DFT results

Q: What does HSE06 on r2SCAN geometries (VASP) give for Li on Cd's site at the I2 stacking fault on (0001) in CdSe (space group P63mc) (charge -1) (remark: not checked against measurements; uncertain by about 0.01 eV from the potential step across the fault)?
A: The segregation energy (on the site nearest the fault plane, negative if bound, from the side of the polar fault on which the guest's energy is lower) is 0.021 eV and the segregation energy (on the lowest site near the fault, negative if bound, from the side of the polar fault on which the guest's energy is lower) is 0.004 eV.

Q: What does r2SCAN give for an O atom (bonded to 1 In and 3 Zn; 3.77 Å from the defect) at an O vacancy with one H 2.3 Å away (charge -1; as H on metal; the missing O was bonded to 1 In and 3 Zn; the metals nearest to the vacant site are In at 1.9 Å, Zn at 2.0 Å, Zn at 2.2 Å, Zn at 2.2 Å and In at 3.0 Å) in a-InZnO (In:Zn = 1:1) (remark: such values missed their lab check; a learned potential made the glass; it may ionize in a larger cell; metals trap two of the electrons, and in HSE06 such forms are almost never as stable as charge +1)?
A: The quadrupole coupling C_Q of ¹⁷O is 2.05 MHz and the field-gradient asymmetry η is 0.45.

Q: What does HSE06 give for Sc on Si's site next to interstitial F in 4H-SiC (space group P63mc) (in its lowest form at each charge) (remark: not checked against measurements)?
A: The relaxation volume (charge 0) is 19.6 Å³, the slope of the formation energy with tensile biaxial strain in the (001) plane (charge 0) is -421 meV/%, the slope of the formation energy with tensile strain under uniaxial stress along [100] (charge 0, minimum over orientations) is -167 meV/% and the slope of the formation energy with tensile strain under uniaxial stress along [100] (charge 0, maximum over orientations) is -166 meV/%.

Task: estimate the RPBE on rescaled r2SCAN geometries result for an unsupported nanowire of diameter 0.81 nm with its axis along [100], made of zirconium trialuminide (space group I4/mmm) (D0_23, 12-atom axial repeat (Al9Zr3)) (remark: functionals differ widely on its moments; its moments gain little, and may vanish with more k-points).
Answer: largest atomic magnetic moment 0.06 μB, lowest atomic magnetic moment (negative if opposed to the largest) 0.00 μB and net sum of the atomic magnetic moments (per 12-atom cell) 0.10 μB